Calculated properties

compound; system; theory; remark; result
reaction Ru(cymene)(tmm)* → Ru(cymene)* + tmm* on Ru(0001) precovered with 10.1 H per nm²; 1.59 nm² cell, cymene: p-cymene, tmm: trimethylenemethane; RPBE//rev-vdW-DF2; "the search may have missed a lower arrangement of the layer; the path may rise further; only an estimate, as no saddle converged; the reactant is unbound in this method, so this means little; the top lies below the separated reactants or products"; activation energy from the adsorbed reactant -0.93 eV
the reaction Ni(dmap)* → Ni(CH3N(CH3)CH2C(CH3)O)* + H* on Ni/Si-terminated NiSi(010) (axes b < a < c); dmap: 1-dimethylamino-2-propoxide; rev-vdW-DF2; "this method missed its lab check; the barrier may be too low, as DFT didn't follow the whole path"; activation energy from the adsorbed reactant 1.50 eV
formation of cyclo[C(CHCH)CCHCHCH]* and H* from cyclo[C(CHCH)CHCHCHCH]* on the Rh(211) facet; -; rev-vdW-DF2; this method missed its lab check; activation energy from the adsorbed reactant 0.56 eV
breakdown of CCCCC already adsorbed on iridium (111) into CCC* and C2*; -; optB88-vdW//rev-vdW-DF2; the same calculation in rev-vdW-DF2 missed its lab check; activation energy from the adsorbed reactant 1.83 eV
H₂ dissociation (H₂* → 2 H*) on Mo(110) with 2.3 preadsorbed Cp ligands per nm²; cell cross-section 1.75 nm^2; optB88-vdW//rev-vdW-DF2; "the same calculation in rev-vdW-DF2 missed its lab check on clean surfaces' barriers; an adsorbed state may be short-lived"; activation energy from the adsorbed reactant 0.04 eV
SiHF₂* → SiHF* + F* on the Si-terminated (101̄1) surface of hexagonal MoSi₂; -; r²SCAN+rVV10//rev-vdW-DF2; "the same calculation in rev-vdW-DF2 missed its lab check; the surface itself rearranges; a pose with a barely broken bond is lower"; activation energy from the adsorbed reactant 0.14 eV
dissociation of adsorbed CN into adsorbed C and N atoms on the Al/Co-terminated CoAl(110) surface; -; RPBE//rev-vdW-DF2; -; activation energy from the adsorbed reactant 2.24 eV
AlH₃–N(CH₃)₃ bond cleavage in adsorbed AlH₃(N(CH₃)₃), leaving AlH₃* and N(CH₃)₃*, on the Al/Ni-terminated (110) surface of NiAl; -; rev-vdW-DF2; "this method missed its lab check; only an estimate, as no saddle converged"; "activation energy from the adsorbed reactant 0.82 eV; saddle-point energy with respect to the gaseous reactant -1.12 eV"
reaction Ni(EtCp)* → Ni* + (EtCp)* on Ni(111); -; RPBE//rev-vdW-DF2; "the saddle has no imaginary mode on a rigid slab; DFT didn't follow the whole path"; activation energy from the adsorbed reactant 1.39 eV
CH₃CHCH₂(ads) → CH₂CHCH₂(ads) + H(ads) on Si-terminated IrSi(011) (axes b < a < c); -; r²SCAN+rVV10//rev-vdW-DF2; the same calculation in rev-vdW-DF2 missed its lab check; "activation energy from the adsorbed reactant 0.77 eV; saddle-point energy with respect to the gaseous reactant -0.67 eV"
dissociation of HCl* into Cl* and H* on Si-terminated C49 TiSi₂(021) (lattice parameters a < c < b); -; rev-vdW-DF2; this method missed its lab check; "activation energy from the adsorbed reactant 0.05 eV; saddle-point energy with respect to the gaseous reactant -0.19 eV"
decomposition of surface-bound SiHCH₃ to surface-bound CH₃ and SiH on silicon-terminated Mo₃Si(110); -; rev-vdW-DF2; this method missed its lab check; activation energy from the adsorbed reactant 1.13 eV
reaction Al(EtCp)(CH3)* → Al(CH3)* + (EtCp)* on Al/Ir-terminated IrAl(110); -; optB88-vdW//rev-vdW-DF2; the same calculation in rev-vdW-DF2 missed its lab check; activation energy from the adsorbed reactant 0.24 eV
surface reaction Al(CH₃)₂Cl* → Al(CH₃)₂* + Cl* on the Al-terminated γ-TiAl(110) surface; -; optB88-vdW//rev-vdW-DF2; "the same calculation in rev-vdW-DF2 missed its lab check; the top lies below the separated reactants or products"; "activation energy from the adsorbed reactant 0.21 eV; saddle-point energy with respect to the gaseous reactant -1.08 eV"
reaction SiBr2Cl* → SiBrCl* + Br* on Si-terminated ZrSi2(021) (axes c < a < b); -; r²SCAN+rVV10//rev-vdW-DF2; the same calculation in rev-vdW-DF2 missed its lab check; activation energy from the adsorbed reactant 0.28 eV
HCN* → CH* + N* on W(110); -; r²SCAN+rVV10//rev-vdW-DF2; the same calculation in rev-vdW-DF2 missed its lab check; "activation energy from the adsorbed reactant 1.04 eV; saddle-point energy with respect to the gaseous reactant -3.02 eV"
the reaction Ru(CO)4* → Ru(CO)3* + CO* on Al-terminated RuAl(100); -; rev-vdW-DF2; "this method missed its lab check; it probably has a faster way to split"; "activation energy from the adsorbed reactant 0.03 eV; saddle-point energy with respect to the gaseous reactant -3.05 eV"
the reaction AlCl2* → AlCl* + Cl* on Al/Rh-terminated RhAl(110); -; rev-vdW-DF2; this method missed its lab check; activation energy from the adsorbed reactant 0.13 eV
decomposition of surface-bound SiH₃CH₃ to surface-bound CH₃ and SiH₃ on silicon-terminated NiSi₂(111); -; RPBE//rev-vdW-DF2; the reactant is unbound in this method, so this means little; activation energy from the adsorbed reactant 1.82 eV
reaction chain-C6* → CCCC* + C2* on Ni-terminated δ-Ni2Si(100) (axes b < a < c); chain-C6: a chain of bare carbon atoms; RPBE//rev-vdW-DF2; -; activation energy from the adsorbed reactant 1.91 eV
the reaction CH3CCHCCH3* → CH3CCHCCH2* + H* on Al-terminated θ-CuAl2(001) precovered with 10.9 O per nm²; 1.46 nm² cell; r²SCAN+rVV10//rev-vdW-DF2; "the same calculation in rev-vdW-DF2 missed its lab check on clean surfaces' barriers; the surface itself rearranges; the layer has a lower arrangement that the search missed; the barrier may be too high, as the path starts above the reactants' lowest state; the layer rearranges into a higher form than its reference, and a lower one may exist; may include a further rebuilding of the surface"; activation energy from the adsorbed reactant 1.76 eV
the reaction Ta(NH3)F3* → TaF3* + NH3* on N-terminated ε-TaN(10-11); -; r²SCAN+rVV10//rev-vdW-DF2; the same calculation in rev-vdW-DF2 missed its lab check; activation energy from the adsorbed reactant 0.39 eV
reaction Co(Me-amd)2* → Co(CH3NC(CH3)NCH2)(Me-amd)* + H* on Co/Si-terminated CoSi(100); Me-amd: N,N'-dimethylacetamidinate; RPBE//rev-vdW-DF2; the barrier may be too low, as DFT didn't follow the whole path; "activation energy from the adsorbed reactant 1.04 eV; saddle-point energy with respect to the gaseous reactant -1.39 eV"
TiI(ads) → Ti(ads) + I(ads) on mixed Si/Ti-terminated Ti₅Si₃(0001); -; RPBE//rev-vdW-DF2; "its magnetic state may differ from rev-vdW-DF2's; the saddle has no imaginary mode on a rigid slab"; activation energy from the adsorbed reactant 0.17 eV
scission of chemisorbed SiH into H and Si adatoms on Si-terminated TaSi₂(101̄2); -; rev-vdW-DF2; this method missed its lab check; activation energy from the adsorbed reactant 0.59 eV
CH₂NH₂(ads) → CH₂NH(ads) + H(ads) on Si-terminated PtSi(011) (axes b < a < c); -; RPBE//rev-vdW-DF2; -; activation energy from the adsorbed reactant 1.02 eV
decomposition of surface-bound SiClCH₂CHCH₂ to surface-bound CH₂CHCH₂ and SiCl on silicon-terminated CoSi₂(111); -; rev-vdW-DF2; this method missed its lab check; activation energy from the adsorbed reactant 1.13 eV
the reaction SiH3SiH2SiH2* → SiH3SiH2* + SiH2* on Si-terminated TiSi(210) (axes b < c < a); -; r²SCAN+rVV10//rev-vdW-DF2; "the same calculation in rev-vdW-DF2 missed its lab check; an adsorbate has partly split"; activation energy from the adsorbed reactant 0.83 eV
*TiNI₂ → *TiNI + *I on the N/Ti-terminated TiN(100) facet; -; optB88-vdW//rev-vdW-DF2; "the same calculation in rev-vdW-DF2 missed its lab check; the saddle has no imaginary mode on a rigid slab"; activation energy from the adsorbed reactant 1.29 eV
*C₂H₆ → *C₂H₅ + *H on the Hf/N-terminated HfN(100) facet; -; RPBE//rev-vdW-DF2; "the program warned about an electronic state; the reactant is unbound in this method, so this means little"; activation energy from the adsorbed reactant 1.52 eV
the reaction Mo(NH)F* → MoNF* + H* on Mo/N-terminated β-Mo2N(001); -; rev-vdW-DF2; this method missed its lab check; activation energy from the adsorbed reactant 1.18 eV